Calculated properties

We ran ωB97M-V//r2SCAN+rVV10 on the reaction Al* + 3 F* + 2 Hdmae(g) → Al vacancy + AlF(dmae)2(g) + 2 HF(g) (dmae = 2-dimethylaminoethoxide) at a top Al atom (originally bonded to 3 O and 3 F) on F-terminated α-Al<sub>2</sub>O<sub>3</sub>(0001) (15.3 F/nm²) (1.37 nm² supercell) (remark: r2SCAN+rVV10 missed its lab check on which materials etch) and found that its overall reaction energy per removed atom is 3.58 eV.
We ran PBEsol on HSE06 geometries on a substitutional nitrogen impurity at the oxygen site in InGaZnO<sub>4</sub> [P2/m] (Ga and Zn ordered in rows, charge 0, spin 1/2, on the O site with 2 Ga and 2 Zn at a mean 2.03 Å, about Cs symmetry, nucleus: Zn with 4 O at 1.95 to 1.99 Å, 2.5 Å from the atom with the most spin) (remark: the isotropic part lacks core polarization) and found that its isotropic part of the zinc-67 hyperfine coupling is -12.8 MHz and its Zn-67 anisotropic HFCC A<sub>dip</sub> (A∥ = A<sub>iso</sub> + 2A_dip) is 3.67 MHz.